{"formula": "vanadium(IV) oxide(R)", "case": "-1.2% uniaxial strain along [110]", "xc": "SevenNet-l3i5 (machine-learned potential)", "remark": "doubtful: it relaxed to a cell whose proportions differ from the given one's by over 8%", "energy relative to the unstrained cell [meV/atom]": 1.736, "uniaxial stress, positive in tension [GPa]": -4.559}
{"formula": "intermetallic Ru₂NiAl₃", "sg": "P4/mmm, no. 123", "case": "+0.8% uniaxial strain along [001]", "xc": "MACE-MPA-0 (machine-learned potential)", "energy relative to the unstrained cell [meV/atom]": 0.736, "uniaxial stress, positive in tension [GPa]": 2.220}
{"formula": "L12 Pd₃Ti", "case": "-1.2% biaxial strain in the (111) plane", "xc": "LDA", "energy relative to the unstrained cell [meV/atom]": 6.022, "mean in-plane stress, positive in tension [GPa]": -5.880}
{"formula": "intermetallic W₄Mo₃", "sg": "I4/mmm, no. 139", "case": "+1% uniaxial strain along [110]", "xc": "EAM (force field)", "energy relative to the unstrained cell [meV/atom]": 1.782, "uniaxial stress, positive in tension [GPa]": 3.609}